Q: What does PET-OMat-S (machine-learned potential) give for orthorhombic N2NbTa (Pmm2)?
A: The shear modulus (Hill average) is 219.9 GPa, the Young's modulus (Hill average) is 540.2 GPa, the Poisson's ratio (Hill average) is 0.228, the longitudinal speed of sound in a polycrystal is 7.415 km/s, the transverse speed of sound in a polycrystal is 4.400 km/s and the elastic Debye temperature is 651.7 K.

Q: What does PBE give for NaHZnP2O7 (P-1)?
A: The lattice constant a is 6.589 Å, the lattice constant b is 6.605 Å, the lattice constant c is 6.845 Å, the density is 3.220 g/cm³ and the mean distance to the nearest neighbour is 1.561 Å.

Task: estimate the PBE result for tetragonal Co3Fe (P4/mmm).
Answer: density of states within about 0.2 eV of the Fermi level 1.045 states/eV per atom, mean Fermi velocity 3.207 10⁵ m/s, spin polarisation near the Fermi level -59.07 % and largest spin moment on one atom 2.412 μB

Q: What does PBEsol give for HfZrNbN3 (I4mm) (+1.6% biaxial strain in the (001) plane)?
A: The volume is 12 Å³/atom.

Task: estimate the PBEsol result for hexagonal AlBBiPd6 (P-6) (-3.6% uniaxial strain along [0001]).
Answer: volume 15 Å³/atom

Q: What does PBEsol give for monoclinic AgAuMg5Zn5 (Pm) (-0.5% biaxial strain in the (010) plane)?
A: The longest distance from Zn to its first shell of neighbours is 3.115 Å and the strain normal to the (010) plane is 0.724 %.

Q: What does PBEsol give for hexagonal PbZn2 (P63/mmc)?
A: The density is 9.664 g/cm³, the mean distance to the nearest neighbour is 2.855 Å, the lattice constant a is 5.382 Å, the lattice constant c is 9.261 Å and the mean distance from the Pb site to its 16 nearest neighbours is 3.248 Å.

Q: What does LDA give for orthorhombic NbSi4Ti3 (Pmmm)?
A: The volume is 14 Å³/atom.

Q: What does GLLB-SC give for trigonal Ge2SbScTe5 (P3m1) (+2% uniaxial strain along [1-100])?
A: The calculated smallest direct gap is 0.665 eV.

Task: estimate the r2SCAN result for chalcopyrite lithium gallium telluride (I-42d).
Answer: elastic Debye temperature 190.3 K

Task: estimate the WC result for monoclinic AlGa4P5 (Cm) (+1% biaxial strain in the (001) plane).
Answer: calculated smallest direct gap 1.605 eV

Task: estimate the PBE result for tetragonal Bi6Ho4Mn3Sb2 (P-4m2).
Answer: volume 26 Å³/atom

Q: What does PBE give for tetragonal C2Fe3Ga2Mo3 (P-4m2)?
A: The formation energy is 0.0 eV/atom.

Task: estimate the PW91 result for trigonal Hg2MgN2 (P-3m1) (remark: without LO-TO splitting).
Answer: highest zone-center phonon frequency 386 cm-1

Task: estimate the PBEsol result for monoclinic Se4SnTi (P2/m).
Answer: density of states within about 0.2 eV of the Fermi level 0.299 states/eV per atom

Task: estimate the r2SCAN result for zinc-blende ZnS (F-43m) (remark: doubtful).
Answer: mean electron effective mass 0.20 m_e
In experiments on it, the electron mass is 0.34 m_e (zincblende, average mass at zone centre).

Task: estimate the PBEsol result for rock salt scandium nitride.
Answer: shear modulus (Hill average) 165.9 GPa, Young's modulus (Hill average) 395.3 GPa, elastic constant C11 427.3 GPa, elastic constant C12 106.5 GPa, elastic constant C44 169.6 GPa and Poisson's ratio (Hill average) 0.191

Task: estimate the PW91 result for hexagonal AgCo (P-6m2) (-1% uniaxial strain along [11-20]).
Answer: net magnetic moment 0.9 μB/atom

Q: What does SevenNet-0 (machine-learned potential) give for trigonal Ag5AsInO6 (P312) (+1.5% biaxial strain in the (0001) plane)?
A: The energy relative to the unstrained cell is 3.434 meV/atom and the mean in-plane stress, positive in tension is 2.528 GPa.

Q: What does r²SCAN+D3(BJ) give for trigonal PtP2 (platinum diphosphide) (P-3m1)?
A: The formation energy is -0.2 eV/atom.

Q: What does PBE give for rhombohedral AgAl (R-3m) (+2.4% biaxial strain in the (0001) plane, other dimensions held)?
A: The density of states within about 0.2 eV of the Fermi level is 0.353 states/eV per atom and the mean Fermi velocity is 10.23 10⁵ m/s.

Task: estimate the PBE result for cubic Ag2Br6Se (Fm-3m).
Answer: density 4.818 g/cm³, mean distance to the nearest neighbour 2.801 Å, lattice constant a 10.22 Å and mean distance from the Ag site to its 12 nearest neighbours 3.613 Å

Q: What does PBEsol give for monoclinic Ba2BiO6Ta?
A: The volume is 16 Å³/atom.

Q: What does PBE give for cubic PbZrO3 (Pm-3m) (remark: doubtful)?
A: The lowest optical phonon at the zone centre (negative if imaginary) is -126.3 cm⁻¹.

Q: What does PBEsol give for TiSO5 (Pnma)?
A: The longest distance from Ti to its first shell of neighbours is 2.102 Å.

Task: estimate the LDA result for tetragonal Mg2O4S2SnZr (I4/m).
Answer: volume 15 Å³/atom

Q: What does GLLB-SC give for MgCaO2 (R-3m)?
A: The calculated band gap is 8.0 eV.

Q: What does revPBE give for rhombohedral KLaTe2 (R-3m) (+2% uniaxial strain along [1-100])?
A: The energy relative to the unstrained cell is 1.823 meV/atom and the uniaxial stress, positive in tension is 0.737 GPa.

Task: estimate the GW (G0W0@PBE) result for hexagonal gallium(II) sulfide.
Answer: calculated band gap 2.4 eV
Measurements on it find a band gap of 2.5 eV.

Task: estimate the PBE+D3(BJ) result for CdI2-type hafnium disulfide (+2% uniaxial strain along [11-20]).
Answer: lowest optical phonon at the zone centre (negative if imaginary) 146.5 cm⁻¹

Task: estimate the PBE result for monoclinic Al8Cu3Ni (C2).
Answer: density 4.386 g/cm³, mean distance to the nearest neighbour 2.497 Å, lattice constant a 7.691 Å, lattice constant b 6.012 Å, lattice constant c 7.797 Å and β of the conventional cell 102.3 °

Q: What does rev-vdW-DF2 give for monoclinic GeO2Pb (Cm) (at 0.5 GPa)?
A: The lattice constant a is 4.957 Å, the lattice constant b is 4.843 Å, the lattice constant c is 11.46 Å, the density is 7.534 g/cm³, the mean distance to the nearest neighbour is 2.001 Å and the shortest distance from Ge to its first shell of neighbours is 1.904 Å.